PBEsol predicts that ZnCo2S4 in Fd-3m has a computed minimum direct energy gap of 0.643 eV.
PBEsol gives Ge1 Si3 in P-4m2 (under biaxial strain of -1% in the (100) plane) a cell volume per atom of 20 A^3/atom.